InWO4 in Cmmm | r2SCAN+U | bulk modulus: 214 GPa
orthorhombic La7GeP5 in Cmcm | r2SCAN+rVV10 | bulk modulus: 66 GPa
RhPt3Ge4 in Pm | DFT-r2SCAN | bulk modulus: 168 GPa
CaCu2SiS4 in I-42m | DFT-r2SCAN | bulk modulus: 67 GPa